With r2SCAN+rVV10, we obtain for a (001)-oriented polar orthorhombic Hf<sub>0.5</sub>Zr<sub>0.5</sub>O<sub>2</sub> film (space group Pca2_1) between two short-circuited RuAl(110) electrodes (8 cation planes thick, ordered alloy, CsCl-type RuAl strained to fit the film, abrupt single-domain model, polarization counted from cubic fluorite, with 1/2 O removed and 1/2 F added for each outermost cation at its top interface, polarized away from the top interface, at the interface that the polarization points toward) (remark: not checked against measurements; the film reconstructed here) an areal density of contacts between zirconium in the film and ruthenium in the electrode of 7.6 per nm², a minimum d(Zr–Ru) across the interface (film Zr, electrode Ru) of 2.48 Å, a ⟨d⟩ of Zr(film)–Ru(electrode) contacts of 3.03 Å, an areal density of contacts between hafnium in the film and ruthenium in the electrode of 6.3 per nm², a minimum d(Hf–Ru) across the interface (film Hf, electrode Ru) of 2.59 Å and a ⟨d⟩ of Hf(film)–Ru(electrode) contacts of 2.97 Å.